When Nb_6 on clean rutile TiO<sub>2</sub>(110) (lowest form found, unreacted with the surface) is calculated with rev-vdW-DF2 (remark: the same calculation in r2SCAN+rVV10 missed its lab check; rests on an intact structure that is metastable against reacting with the surface; the program warned about an electronic state; a cluster reacted with the surface in this method; depends on the slab's thickness), the energy per atom relative to the bulk metal is 1.25 eV, the cluster binding energy per atom with respect to atoms in vacuum (> 0 if bound) is 6.10 eV, the energy cost of dividing into two surface-bound clusters with 4 and 2 atoms is 0.82 eV and the energy cost of dividing into two surface-bound clusters with 3 and 3 atoms is 2.63 eV. We ran rev-vdW-DF2 on Pd_3 on bare Si(100)-p(2×2) featuring buckled surface dimers, no passivation (lowest form found, unreacted with the surface) (remark: the same calculation in r2SCAN+rVV10 missed its lab check; rests on an intact structure that is metastable against reacting with the surface; the flat form isn't level) and found that its energy per atom relative to the bulk metal is 0.00 eV and its cluster binding energy per atom with respect to atoms in vacuum (> 0 if bound) is 4.02 eV. When a 3-atom Ru cluster on hydroxylated monoclinic HfO2(-111), with 2.3 terminal OH and 2.3 bridging OH per nm² (lowest form found, unreacted with the surface) is calculated with PBEsol (remark: the same calculation in r2SCAN+rVV10 missed its lab check; rests on an intact structure that is metastable against reacting with the surface), the energy per atom relative to the bulk metal is 3.59 eV and the cluster binding energy per atom with respect to atoms in vacuum (> 0 if bound) is 4.17 eV. We ran r²SCAN+rVV10 on a 4-atom Re cluster on bare GaN(10-10) (lowest form found, unreacted with the surface) (remark: this method missed its lab check) and found that its energy per atom relative to the bulk metal is 2.89 eV and its cluster binding energy per atom with respect to atoms in vacuum (> 0 if bound) is 5.07 eV.